Crystal	Symmetry	Case	Functional	Result
Ir4BaSi4(001) surface	#87	4.1-Å-thick slab	r²SCAN	average nearest-neighbour interatomic distance 2.370 angstrom; slab thickness d between the centres of the outermost atoms 2.290 angstrom; shortest interatomic distance 2.236 angstrom
MoW2Ta3(110) surface	#123	9.1-Å-thick slab	r²SCAN	average nearest-neighbour interatomic distance 2.739 angstrom; slab thickness d between the centres of the outermost atoms 6.808 angstrom; shortest interatomic distance 2.732 angstrom
Sb6SeTe8	C2/m	sheet, 1 layer	HSE06+D3	average nearest-neighbour interatomic distance 2.984 angstrom; distance between the outermost atomic planes 7.316 angstrom; a-axis length 4.210 angstrom; b 21.94 angstrom
NbRuCu	I4mm	(110) surface, 11.4 Å film	r²SCAN	average nearest-neighbour interatomic distance 2.581 angstrom; slab thickness d between the centres of the outermost atoms 9.304 angstrom; shortest interatomic distance 2.470 angstrom